{"formula": "sinoite (Si2N2O)", "case": "B_Si–O_N, lowest-energy configuration for each charge state", "xc": "hybrid DFT (HSE06)", "remark": "not checked against measurements", "change in formation energy at a hydrostatic volume change of -1.5% (charge 0) [meV]": -87, "change in formation energy at a hydrostatic volume change of +1.5% (charge 0) [meV]": 86, "change in formation energy at -2% biaxial strain in the (001) plane (charge 0) [meV]": -153, "change in formation energy at +2% biaxial strain in the (001) plane (charge 0) [meV]": 124, "change in formation energy at -1% strain under uniaxial stress along [100] (charge 0) [meV]": -42, "change in formation energy at +1% strain under uniaxial stress along [100] (charge 0) [meV]": 37}
{"formula": "wurtzite ZnO", "sg": "#186", "case": "Cu_Zn–Na_Zn, lowest-energy configuration for each charge state", "xc": "hybrid DFT (HSE06)", "remark": "not checked against measurements", "change in formation energy at a hydrostatic volume change of -1.5% (charge 0) [meV]": 59, "change in formation energy at a hydrostatic volume change of +1.5% (charge 0) [meV]": -62, "change in formation energy at -2% biaxial strain in the (001) plane (charge 0) [meV]": 59, "change in formation energy at +2% biaxial strain in the (001) plane (charge 0) [meV]": -137, "change in formation energy at -1% strain under uniaxial stress along [100] in the most favourable orientation (charge 0) [meV]": -2, "change in formation energy at +1% strain under uniaxial stress along [100] in the most favourable orientation (charge 0) [meV]": -28}
{"formula": "hexagonal La2O3", "sg": "P-3m1", "case": "Hf on La's site next to N on O's site, in its lowest form at each charge", "xc": "hybrid DFT (HSE06)", "remark": "not checked against measurements", "change in formation energy at a hydrostatic volume change of -1.5% (charge 0) [meV]": -31, "change in formation energy at a hydrostatic volume change of +1.5% (charge 0) [meV]": 11, "change in formation energy at -2% biaxial strain in the (001) plane (charge 0) [meV]": -193, "change in formation energy at +2% biaxial strain in the (001) plane (charge 0) [meV]": 130, "change in formation energy at -1% strain under uniaxial stress along [100] in the most favourable orientation (charge 0) [meV]": -18, "change in formation energy at +1% strain under uniaxial stress along [100] in the most favourable orientation (charge 0) [meV]": 8}
{"formula": "rock-salt MgO", "case": "Ni_Mg, lowest-energy configuration for each charge state", "xc": "hybrid DFT (HSE06)", "remark": "the supercell may bias an open shell's anisotropy; not checked against measurements", "change in formation energy at a hydrostatic volume change of -1.5% (charge -1, Fermi level at the valence band top) [meV]": 65, "change in formation energy at a hydrostatic volume change of +1.5% (charge -1, Fermi level at the valence band top) [meV]": -64, "change in formation energy at -2% biaxial strain in the (001) plane in the most favourable orientation (charge -1, Fermi level at the valence band top) [meV]": -84, "change in formation energy at +2% biaxial strain in the (001) plane in the most favourable orientation (charge -1, Fermi level at the valence band top) [meV]": -239, "change in formation energy at -1% strain under uniaxial stress along [110] in the most favourable orientation (charge -1, Fermi level at the valence band top) [meV]": -38, "change in formation energy at +1% strain under uniaxial stress along [110] in the most favourable orientation (charge -1, Fermi level at the valence band top) [meV]": -97}
{"formula": "rutile SnO2", "case": "Zn_Sn–H_i, lowest-energy configuration for each charge state", "xc": "hybrid DFT (HSE06)", "remark": "not checked against measurements", "change in formation energy at a hydrostatic volume change of -1.5% (charge -1, Fermi level at the valence band top) [meV]": 64, "change in formation energy at a hydrostatic volume change of +1.5% (charge -1, Fermi level at the valence band top) [meV]": -71, "change in formation energy at -2% biaxial strain in the (001) plane (charge -1, Fermi level at the valence band top) [meV]": 153, "change in formation energy at +2% biaxial strain in the (001) plane (charge -1, Fermi level at the valence band top) [meV]": -189, "change in formation energy at -1% strain under uniaxial stress along [100] in the most favourable orientation (charge -1, Fermi level at the valence band top) [meV]": 13, "change in formation energy at +1% strain under uniaxial stress along [100] in the most favourable orientation (charge -1, Fermi level at the valence band top) [meV]": -23}
{"formula": "alpha-quartz SiO2", "case": "Vac_Si–H_i, lowest-energy configuration for each charge state", "xc": "hybrid DFT (HSE06)", "remark": "the supercell may bias an open shell's anisotropy; depends on the cell's size; not checked against measurements", "change in formation energy at a hydrostatic volume change of -1.5% (charge 0) [meV]": -29, "change in formation energy at a hydrostatic volume change of +1.5% (charge 0) [meV]": 51, "change in formation energy at -2% biaxial strain in the (001) plane (charge 0) [meV]": 119, "change in formation energy at -1% strain under uniaxial stress along [100] in the most favourable orientation (charge 0) [meV]": -50, "change in formation energy at +1% strain under uniaxial stress along [100] in the most favourable orientation (charge 0) [meV]": -79}
{"formula": "ferroelectric orthorhombic HfO2", "case": "Sc_Hf–Vac_O, lowest-energy configuration for each charge state", "xc": "hybrid DFT (HSE06)", "remark": "the supercell may bias an open shell's anisotropy; not checked against measurements", "change in formation energy at a hydrostatic volume change of -1.5% (charge 0) [meV]": -19, "change in formation energy at a hydrostatic volume change of +1.5% (charge 0) [meV]": 11, "change in formation energy at -2% biaxial strain in the (001) plane (charge 0) [meV]": -131, "change in formation energy at +2% biaxial strain in the (001) plane (charge 0) [meV]": 54, "change in formation energy at -1% strain under uniaxial stress along [100] (charge 0) [meV]": -27, "change in formation energy at +1% strain under uniaxial stress along [100] (charge 0) [meV]": 21}
{"formula": "CuAu-I ordered InGaAs2", "sg": "P-4m2", "case": "C on As's site next to C on As's site, an ordered alloy, in its lowest form at each charge", "xc": "hybrid DFT (HSE06)", "remark": "not checked against measurements", "change in formation energy at a hydrostatic volume change of -1.5% (charge +2, Fermi level at the valence band top) [meV]": -40, "change in formation energy at a hydrostatic volume change of +1.5% (charge +2, Fermi level at the valence band top) [meV]": 21, "change in formation energy at -2% biaxial strain in the (001) plane (charge +2, Fermi level at the valence band top) [meV]": 64, "change in formation energy at +2% biaxial strain in the (001) plane (charge +2, Fermi level at the valence band top) [meV]": -63, "change in formation energy at -1% strain under uniaxial stress along [100] of the tetragonal cell in the most favourable orientation (charge +2, Fermi level at the valence band top) [meV]": 76, "change in formation energy at +1% strain under uniaxial stress along [100] of the tetragonal cell in the most favourable orientation (charge +2, Fermi level at the valence band top) [meV]": 15}
{"formula": "zinc-blende InP", "sg": "#216", "case": "Co_In, lowest-energy configuration for each charge state", "xc": "hybrid DFT (HSE06)", "change in formation energy at a hydrostatic volume change of -1.5% (charge -1, Fermi level at the valence band top) [meV]": -93, "change in formation energy at a hydrostatic volume change of +1.5% (charge -1, Fermi level at the valence band top) [meV]": 87, "change in formation energy at -2% biaxial strain in the (001) plane (charge -1, Fermi level at the valence band top) [meV]": -194, "change in formation energy at +2% biaxial strain in the (001) plane (charge -1, Fermi level at the valence band top) [meV]": -22, "change in formation energy at -1% strain under uniaxial stress along [110] (charge -1, Fermi level at the valence band top) [meV]": -80, "change in formation energy at +1% strain under uniaxial stress along [110] (charge -1, Fermi level at the valence band top) [meV]": -5}
{"formula": "β-Ga2O3", "sg": "#12", "case": "Zn_Ga–Vac_O, lowest-energy configuration for each charge state", "xc": "hybrid DFT (HSE06)", "remark": "not checked against measurements", "change in formation energy at a hydrostatic volume change of -1.5% (charge +1, Fermi level at the valence band top) [meV]": 72, "change in formation energy at a hydrostatic volume change of +1.5% (charge +1, Fermi level at the valence band top) [meV]": -78, "change in formation energy at -2% biaxial strain in the (001) plane (charge +1, Fermi level at the valence band top) [meV]": 95, "change in formation energy at +2% biaxial strain in the (001) plane (charge +1, Fermi level at the valence band top) [meV]": -43, "change in formation energy at -1% strain under uniaxial stress along [100] (charge +1, Fermi level at the valence band top) [meV]": -31, "change in formation energy at +1% strain under uniaxial stress along [100] (charge +1, Fermi level at the valence band top) [meV]": 29}
{"formula": "cubic BAs", "sg": "F-43m", "case": "Si on B's site next to interstitial H, in its lowest form at each charge", "xc": "hybrid DFT (HSE06)", "remark": "not checked against measurements", "change in formation energy at a hydrostatic volume change of -1.5% (charge 0) [meV]": 219, "change in formation energy at a hydrostatic volume change of +1.5% (charge 0) [meV]": -212, "change in formation energy at -2% biaxial strain in the (001) plane in the most favourable orientation (charge 0) [meV]": 440, "change in formation energy at +2% biaxial strain in the (001) plane in the most favourable orientation (charge 0) [meV]": -434, "change in formation energy at -1% strain under uniaxial stress along [110] in the most favourable orientation (charge 0) [meV]": 77, "change in formation energy at +1% strain under uniaxial stress along [110] in the most favourable orientation (charge 0) [meV]": -139}
{"formula": "Hf1 O4 Si1", "sg": "#141", "case": "Ti_Hf–H_i, lowest-energy configuration for each charge state", "xc": "hybrid DFT (HSE06)", "remark": "not checked against measurements", "change in formation energy at a hydrostatic volume change of -1.5% (charge +1, Fermi level at the valence band top) [meV]": -96, "change in formation energy at a hydrostatic volume change of +1.5% (charge +1, Fermi level at the valence band top) [meV]": 86, "change in formation energy at -2% biaxial strain in the (001) plane (charge +1, Fermi level at the valence band top) [meV]": -224, "change in formation energy at +2% biaxial strain in the (001) plane (charge +1, Fermi level at the valence band top) [meV]": 138, "change in formation energy at -1% strain under uniaxial stress along [100] in the most favourable orientation (charge +1, Fermi level at the valence band top) [meV]": -91, "change in formation energy at +1% strain under uniaxial stress along [100] in the most favourable orientation (charge +1, Fermi level at the valence band top) [meV]": -8}
{"formula": "sphalerite (ZnS)", "case": "S_Zn, lowest-energy configuration for each charge state", "xc": "hybrid DFT (HSE06)", "remark": "not checked against measurements", "change in formation energy at a hydrostatic volume change of -1.5% (charge -1, Fermi level at the valence band top) [meV]": 78, "change in formation energy at a hydrostatic volume change of +1.5% (charge -1, Fermi level at the valence band top) [meV]": -83, "change in formation energy at -2% biaxial strain in the (001) plane in the most favourable orientation (charge -1, Fermi level at the valence band top) [meV]": -8, "change in formation energy at +2% biaxial strain in the (001) plane in the most favourable orientation (charge -1, Fermi level at the valence band top) [meV]": -226, "change in formation energy at -1% strain under uniaxial stress along [110] in the most favourable orientation (charge -1, Fermi level at the valence band top) [meV]": -38, "change in formation energy at +1% strain under uniaxial stress along [110] in the most favourable orientation (charge -1, Fermi level at the valence band top) [meV]": -77}
{"formula": "β-Si3N4", "case": "C_Si–Hf_Si, lowest-energy configuration for each charge state", "xc": "hybrid DFT (HSE06)", "remark": "the supercell may bias an open shell's anisotropy; not checked against measurements", "change in formation energy at a hydrostatic volume change of -1.5% (charge +1, Fermi level at the valence band top) [meV]": 158, "change in formation energy at a hydrostatic volume change of +1.5% (charge +1, Fermi level at the valence band top) [meV]": -167, "change in formation energy at -2% biaxial strain in the (001) plane (charge +1, Fermi level at the valence band top) [meV]": 422, "change in formation energy at +2% biaxial strain in the (001) plane (charge +1, Fermi level at the valence band top) [meV]": -609, "change in formation energy at -1% strain under uniaxial stress along [100] in the most favourable orientation (charge +1, Fermi level at the valence band top) [meV]": -89, "change in formation energy at +1% strain under uniaxial stress along [100] in the most favourable orientation (charge +1, Fermi level at the valence band top) [meV]": -222}
{"formula": "tetragonal GeO2", "case": "Al_Ge–Si_Ge, lowest-energy configuration for each charge state", "xc": "hybrid DFT (HSE06)", "remark": "the supercell may bias an open shell's anisotropy; not checked against measurements", "change in formation energy at a hydrostatic volume change of -1.5% (charge 0) [meV]": -95, "change in formation energy at a hydrostatic volume change of +1.5% (charge 0) [meV]": 86, "change in formation energy at -2% biaxial strain in the (001) plane (charge 0) [meV]": -120, "change in formation energy at +2% biaxial strain in the (001) plane (charge 0) [meV]": 71, "change in formation energy at -1% strain under uniaxial stress along [100] (charge 0) [meV]": -14, "change in formation energy at +1% strain under uniaxial stress along [100] (charge 0) [meV]": 14}
{"formula": "monoclinic ZrO2", "case": "F_O–La_Zr, lowest-energy configuration for each charge state", "xc": "hybrid DFT (HSE06)", "remark": "not checked against measurements", "change in formation energy at a hydrostatic volume change of -1.5% (charge 0) [meV]": 256, "change in formation energy at a hydrostatic volume change of +1.5% (charge 0) [meV]": -276, "change in formation energy at -2% biaxial strain in the (001) plane (charge 0) [meV]": 411, "change in formation energy at +2% biaxial strain in the (001) plane (charge 0) [meV]": -501, "change in formation energy at -1% strain under uniaxial stress along [100] (charge 0) [meV]": 85, "change in formation energy at +1% strain under uniaxial stress along [100] (charge 0) [meV]": -98}